First-principles data

[r²SCAN] rhombohedral Sb2SnTe4 (R-3m, No. 166), substitutional bismuth impurity at the tin site, site fraction 1/4: computed width of the largest electronic gap close to EF = 0.260 eV, computed electronic gap between occupied and empty levels = 0.000 eV
[HSE] rhombohedral Ga2Se6Zn3 (R3, No. 146), substitutional sulfur impurity at the selenium site (site 1 of 4), site fraction 1/18: computed width of the largest electronic gap close to EF = 2.276 eV, computed electronic gap between occupied and empty levels = 2.276 eV
[HSE] hexagonal BiK4Rb2Sb (P-6m2, No. 187): computed width of the largest electronic gap close to EF = 0.506 eV, computed electronic gap between occupied and empty levels = 0.506 eV
[LAK] monoclinic Ge2HfO8Zr (Pm, No. 6): computed width of the largest electronic gap close to EF = 2.950 eV, computed electronic gap between occupied and empty levels = 2.950 eV
[RS-DDH] monoclinic F4SrZn (C2/c, No. 15), substitutional barium impurity at the strontium site, site fraction 1/4: computed width of the largest electronic gap close to EF = 9.996 eV, computed electronic gap between occupied and empty levels = 9.996 eV
[HSE] orthorhombic GaIn7Sb8 (Pmm2, No. 25): computed width of the largest electronic gap close to EF = 0.218 eV, computed electronic gap between occupied and empty levels = 0.218 eV
[HSE] monoclinic Cd5S2Te4Zn (Pm, No. 6): computed width of the largest electronic gap close to EF = 1.266 eV, computed electronic gap between occupied and empty levels = 1.266 eV
[HSE06+D3(BJ)] monoclinic AgCNO (P21/m, No. 11): computed width of the largest electronic gap close to EF = 3.314 eV, computed electronic gap between occupied and empty levels = 3.314 eV